underdense amorphous InGaZnO4 of density 5.24 g/cm³, H atom (of a hydroxyl; nearest O at 0.981 and 1.69 Å; its O has Ga at 2.02 Å (which has 5 O), In at 2.06 Å (5 O)) at interstitial H (charge +1; as a hydroxyl; nearest metals Ga at 2.5 Å, Ga at 2.6 Å, Zn at 2.6 Å, In at 2.7 Å and Ga at 2.9 Å) | r²SCAN (remark: such values missed their lab check, which had only other elements; a learned potential made the glass) | NQCC C_Q for ²H: 0.233 MHz | η (EFG): 0.09